Computed values

tetragonal NiPd3S4 (space group P4_2/m, No. 84), hydrogen at an interstitial site / the study of a defect (r²SCAN, against HSE06's band edges) / mid-gap defect formation energy in the most favourable chemical-potential limit: 0.56 eV
triclinic KBa7Bi2SbTe3 (space group P1, No. 1), tellurium vacancy / the study of a defect (r²SCAN+rVV10, against HSE06's band edges) / mid-gap defect formation energy in the most favourable chemical-potential limit: 0.93 eV
monoclinic ordered NaCuMg0.5Zn0.5Te2 (space group Pm, No. 6), hydrogen at an interstitial site / the study of a defect (r²SCAN, against HSE06's band edges) / mid-gap defect formation energy in the most favourable chemical-potential limit: 1.41 eV
GaSI (space group Pca21), P on S's site / the study of a defect (r²SCAN+rVV10, against HSE06's band edges) / mid-gap defect formation energy in the most favourable chemical-potential limit: 0.60 eV